Formula, Symmetry, experiment, Functional, Result
Na11Ni5O16, "Cm, monoclinic", -, r²SCAN+U, crystallographic density D_x 4.10 g/cc; signed distance to the hull of all other phases (positive above) 87 meV/atom
FeIn2O5H, "P-3m1, trigonal", -, r²SCAN+rVV10, magnetization M 0.00 Bohr magnetons per atom
rhombohedral BiAlO3, -, -, optB86b-vdW, theoretical band gap E_g 2.83 eV
CsEuBr2Cl, "Pnma, orthorhombic", -, r²SCAN+rVV10, theoretical minimum direct band gap 1.31 eV
CsAuO, Pnma, -, HSE, theoretical minimum direct band gap 2.50 eV
NaFe2F7, "C2/c, monoclinic", -, r²SCAN+U, E_form -2.69 eV per atom
Mn3Fe2Ir3B, "P-62m, hexagonal", -, "a learned potential, on a structure that the potential relaxed and DFT didn't", "equilibrium volume V_0 from ML force field relaxation only (no DFT relaxation) 12.24 Å3/atom; formation energy from a machine-learning potential on its own relaxed structure without DFT relaxation -0.169 eV per atom; energy relative to competing phases from a machine-learning potential, on a geometry optimized with the potential but not with DFT 105 meV/atom"
TiCl2F, "P4_2/mmc, tetragonal", -, r²SCAN+rVV10, largest altermagnetic band splitting 0.30 eV; average AM spin splitting 0.096 eV; altermagnetic (AM) stabilisation energy ΔE = min(E_non-AM) − min(E_AM) 0.1 meV per magnetic atom
iron thiophosphate, "C2/m, monoclinic", "density = 3.1 g/cm³ (X-ray density, X-ray diffraction)", r²SCAN, crystallographic density D_x 2.98 g/cc; cohesive energy of the solid 3.79 eV per atom
delta-U2Ti, -, -, GGA-PBE, magnetization M 0.00 Bohr magnetons per atom
CuTiCl6, "P-42_1m, tetragonal", -, r²SCAN+U+rVV10, crystallographic density D_x 2.50 g/cc; signed distance to the hull of all other phases (positive above) 69 meV/atom; DOS at the Fermi level 0.23 per eV per atom
Li2Pt3S4, "Immm, orthorhombic", -, r²SCAN+rVV10, crystallographic density D_x 7.73 g/cc; signed distance to the hull of all other phases (positive above) 168 meV/atom; cohesive energy of the solid 4.45 eV per atom
Li4Zn3O5, I-4m2, -, GGA-PBE, elastic shear modulus 51 GPa; Young's modulus E 130 GPa
Ruddlesden–Popper Sr3V2O7, I4/mmm, -, r²SCAN, "max. atomic moment 0.81 μB; net magnetization 0.16 T; unsigned degree of spin polarisation at E_F 100 %; lowest energy among non-FM spin configurations, referenced to FM 0.0 meV per magnetic atom"
K6Te5, "R-3, rhombohedral", -, GGA-PBE, theoretical band gap E_g 1.10 eV
NbWC2, "P-6m2, hexagonal", -, GGA-PBE, mean atomic volume 11.0 Å3/atom